formula	method	result
SrPd2(111) [Fd-3m] deposited on YPt2(111) [Fd-3m]	r2SCAN+rVV10	interfacial work of separation 3.06 J/m²; shortest nearest-neighbour distance across the interface 2.74 Å; contact potential difference 0.339 eV
CdTe(110) [F-43m] deposited on HgCdO2(100) [C2/m]	r2SCAN+rVV10	interfacial work of separation 0.711 J/m²; shortest nearest-neighbour distance across the interface 2.28 Å; interface dipole (ID) 0.295 eV